DFT results

[r²SCANh] rhombohedral Hg1 O48 Ti16 Zn15 (space group R3): net magnetization = 0.0 μ_B/atom
[optB86b-vdW] monoclinic Hg1 I2 O2 Pb2 (space group C2/m): net magnetization = 0.0 μ_B/atom
[r2SCAN meta-GGA] AcHf2N3 (space group P63/mmc): net magnetization = 0.0 μ_B/atom
[DFT (PBEsol)] monoclinic Pt1 Sb1 Sn1 (space group P2/m): net magnetization = 0.0 μ_B/atom
[r2SCAN meta-GGA] orthorhombic Ge2 Hf1 Ru1 (space group Pbam): net magnetization = 0.0 μ_B/atom
[r²SCAN+rVV10] tetragonal Ba3 F12 Sc2 (space group P4/mbm): net magnetization = 0.0 μ_B/atom
[r²SCAN+U+rVV10] trigonal Cl6 Mn1 Nb1 (space group P3̄1c) (remark: the magnetic order is undecided): net magnetization = 0.8 μ_B/atom
[r2SCAN meta-GGA] cubic Ac1 Ca1 Tl2 (space group Fm3̄m): net magnetization = 0.0 μ_B/atom
[r²SCAN+rVV10] BiPtSe (space group P213): net magnetization = 0.0 μ_B/atom
[r2SCAN meta-GGA] rhombohedral Ge4 Pd3 (space group R3̄m): net magnetization = 0.0 μ_B/atom
[r2SCAN meta-GGA] monoclinic Bi1 Ca2 O6 Y1 (space group P2₁/c): net magnetization = 0.0 μ_B/atom
[r2SCAN meta-GGA] Sr3LaMg4 (space group P4/mmm) (remark: the magnetic order is undecided): net magnetization = 0.1 μ_B/atom
[r²SCAN+U] γ-lithium iron dioxide (space group I4₁/amd): net magnetization = 0.0 μ_B/atom
[r²SCAN+U] orthorhombic Mo8 O15 (space group Pmm2) (remark: the magnetic order is undecided): net magnetization = 0.7 μ_B/atom
[r2SCAN meta-GGA] rhombohedral N12 Ru1 Ta11 (space group R32) (remark: the magnetic order is undecided): net magnetization = 0.0 μ_B/atom
[r2SCAN meta-GGA] orthorhombic barium cerium oxide (space group Pnma): net magnetization = 0.0 μ_B/atom
[r2SCAN meta-GGA] hexagonal Er1 Pb1 Rh1 (space group P6̄2m) (remark: 4f moments left out): net magnetization = 0.0 μ_B/atom
[r2SCAN meta-GGA] tetragonal Cr2 Ni1 (space group P4₂/mnm): net magnetization = 0.0 μ_B/atom
[r2SCAN meta-GGA] CaSc2Au3 (space group P4/mmm): net magnetization = 0.0 μ_B/atom
[HSE06+D3] rhombohedral sodium zirconium chloride (space group R3̄): net magnetization = 0.0 μ_B/atom
[r2SCAN meta-GGA] hexagonal Ga2 La1 (space group P6/mmm): net magnetization = 0.0 μ_B/atom
[r²SCANh] orthorhombic Hf1 O4 Sn1 (space group Cmmm): net magnetization = 0.0 μ_B/atom
[r2SCAN meta-GGA] orthorhombic Al5 Cu3 Y2 (space group Ibam): net magnetization = 0.0 μ_B/atom
[r²SCAN+rVV10] Heusler Ru₂FeSn: net magnetization = 1.1 μ_B/atom; vs experiment: saturation moment per atom = 0.825 μB (Heusler, 77 K, in a field of 7 kOe)
[r2SCAN meta-GGA] tetragonal Bi2 F1 In1 O4 (space group P4/mmm): net magnetization = 0.0 μ_B/atom
[r²SCAN+rVV10] monoclinic tricalcium disilicate (space group P2₁/c): net magnetization = 0.0 μ_B/atom
[r²SCAN+rVV10] orthorhombic O3 Sr1 Zn2 (space group Immm): net magnetization = 0.0 μ_B/atom
[r²SCANh] tetragonal Ba16 Fe1 Mo8 O48 Sc7 (space group I4/mmm) (remark: the magnetic order is undecided): net magnetization = 0.1 μ_B/atom
[r2SCAN meta-GGA] orthorhombic Bi2 Pb1 Tl5 (space group Pbam): net magnetization = 0.0 μ_B/atom
[r2SCAN meta-GGA] rhombohedral silver rhodanide (space group R3m): net magnetization = 0.0 μ_B/atom
[r2SCAN meta-GGA] tetragonal Ag1 Cu1 (space group P4/mmm): net magnetization = 0.0 μ_B/atom
[r²SCAN+rVV10] orthorhombic Al5 As3 Se3 (space group Pmm2): net magnetization = 0.0 μ_B/atom